First-principles data

* Sc3Ru2Au (space group #164), (10-13) surface: DFT (r2SCAN) specific surface energy 1.86 J m-2
* Nb4NiGe (space group #97), (321) surface, spin polarisation off: DFT (r2SCAN) specific surface energy 2.53 J m-2
* NaCd3 (space group #225), (112) surface: r²SCAN+rVV10 specific surface energy 0.60 J m-2
* half-Heusler MnNiSb, (111) surface: DFT (r2SCAN) specific surface energy 1.38 J m-2
* phosphoryl tribromide (POBr3) (space group #62), (210) surface: r²SCAN+rVV10 specific surface energy 0.13 J m-2
* antimony sesquioxide (Sb2O3) (space group #227), (331) surface: DFT (r2SCAN) specific surface energy 0.11 J m-2
* Mn4Fe3Al (space group #71), (010) surface: DFT (r2SCAN) specific surface energy 2.10 J m-2
* CaZn2Sb2 (space group #164), (10-12) surface: DFT (r2SCAN) specific surface energy 0.48 J m-2
* RbCuO2 (space group Cmcm), (110) surface: r²SCAN+U specific surface energy 0.21 J m-2
* RbPt4Sn12 (space group #204), (301) surface: DFT (r2SCAN) specific surface energy 0.68 J m-2
* KH (space group Fm-3m), (210) surface: DFT (r2SCAN) specific surface energy 0.27 J m-2
* Sc2SbS (space group Pnma), (110) surface: r²SCAN+rVV10 specific surface energy 1.15 J m-2
* Sc4GeTe4 (space group C2/m), (001) surface: r²SCAN+D4 specific surface energy 0.38 J m-2
* CsAu3Ga2 (space group #62), (100) surface: DFT (r2SCAN) specific surface energy 0.48 J m-2
* ScRu2Al (space group #123), (221) surface: DFT (r2SCAN) specific surface energy 2.19 J m-2
* Ta2Be3Zn (space group #194), (20-23) surface: r²SCAN+rVV10 specific surface energy 3.14 J m-2
* ordered LiMg0.25Hg0.75 (space group #71), (010) surface: DFT (r2SCAN) specific surface energy 0.65 J m-2
* Mo3Zn2N (space group #213), (211) surface: DFT (r2SCAN) specific surface energy 2.27 J m-2
* CuV2Te4 (space group #6), (10-2) surface: DFT (r2SCAN) specific surface energy 0.38 J m-2
* Tm3Rh4Cd (space group #166), (01-18) surface: DFT (r2SCAN) specific surface energy 1.59 J m-2
* MgNi2Sn2 (space group #59), (113) surface, spin polarisation off: DFT (r2SCAN) specific surface energy 1.05 J m-2
* B2 LiAg, (110) surface: DFT (r2SCAN) specific surface energy 0.70 J m-2
* Ba4Te2I3 (space group #164), (0001) surface: r²SCAN+rVV10 specific surface energy 0.08 J m-2
* ScCoSn (space group #62), (101) surface: DFT (r2SCAN) specific surface energy 1.16 J m-2